| compound | symmetry | method | result |
|---|---|---|---|
| rhombohedral K4NaPa3Se8 | R-3m, No. 166 | r²SCAN+rVV10 | average volume of potassium atoms by Bader partitioning 21.4 Å3; average volume of sodium atoms by Bader partitioning 9.4 Å3; average volume of protactinium atoms by Bader partitioning 22.0 Å3; average volume of selenium atoms by Bader partitioning 38.8 Å3 |
| monoclinic Sc6C2NS2 | C2/m, No. 12 | r2SCAN | average volume of scandium atoms by Bader partitioning 11.9 Å3; average volume of carbon atoms by Bader partitioning 18.6 Å3; average volume of nitrogen atoms by Bader partitioning 15.7 Å3; average volume of sulfur atoms by Bader partitioning 24.3 Å3 |